GeF2 (Pnma), +1.5% uniaxial strain along [010] by rev-vdW-DF2 => unit cell dimension a 8.311 angstrom, length of lattice vector b 5.390 angstrom, c lattice constant 4.308 angstrom, density ρ 3.808 g cm⁻³, mean distance to the closest neighbouring atom 1.903 angstrom, shortest bond length from F to its first coordination sphere 1.856 angstrom [experimental value: unstrained GeF2 (orthorhombic, P212121): density 3.64 g/cm³ (298 K)]
BiVS$_2$Se$_2$ (P3m1) by PBE+D3(BJ) => unit cell dimension a 3.427 angstrom, c lattice constant 12.70 angstrom, density ρ 6.197 g cm⁻³, mean distance to the closest neighbouring atom 2.615 angstrom
In$_6$SbAs$_2$P$_3$ (P31m), -1% biaxial strain in the (0001) plane by GGA-PBE => unit cell dimension a 7.432 angstrom, c lattice constant 7.178 angstrom, density ρ 5.096 g cm⁻³, mean distance to the closest neighbouring atom 2.618 angstrom, shortest bond length from As to its first coordination sphere 2.627 angstrom, longest As–X distance (X = first-shell neighbor) 2.691 angstrom
ordered Sn$_{0.75}$Ge$_{0.25}$O$_2$ (Pmmm) by GGA-PBE => unit cell dimension a 3.169 angstrom, length of lattice vector b 6.689 angstrom, c lattice constant 6.756 angstrom, density ρ 6.456 g cm⁻³, mean distance to the closest neighbouring atom 2.023 angstrom, shortest bond length from Sn to its first coordination sphere 2.046 angstrom